Computed values

formula & system & functional & remark & free energy of the pre-reaction complex with respect to the isolated reactants at 25 °C [kJ mol⁻¹] & ΔG of TS1 for Si-F bond formation at 25 °C with respect to the separate reactants [kJ mol⁻¹] & ΔG of the first intermediate (adduct) vs. separated reactants at 25 °C [kJ mol⁻¹] & Gibbs energy at 25 °C of the second transition state, where the silicon–oxygen bond forms, referenced to infinitely separated reactants [kJ mol⁻¹] & relative Gibbs energy of the adduct INT2 (25 °C, separated reactants as zero) [kJ mol⁻¹] & Gibbs energy ΔG of transition state 3 (hydrogen transfer step) with respect to infinitely separated reactants at 25 °C [kJ mol⁻¹] \\
\hline
Si–O bond cleavage in SiF$_{3}$-OSi(OH)$_{3}$ (a cluster model of SiO$_{2}$) by HF together with H$_{3}$O⁺ in aqueous solution & explicit solvation by 3 extra waters, 1 molar etchant in preassociated form, associative channel & ωB97M-V/SMD//B3LYP-D4 & this method missed its lab check & 22.5 & 35.6 & 15.4 & 38.9 & 21.5 & 25.7 \\